First-principles data

HSE predicts that Ge5 N8 Si1 (Pm, monoclinic) has a shortest distance from Ge to its first shell of neighbours of 1.815 Å and a longest distance from Ge to its first shell of neighbours of 1.863 Å.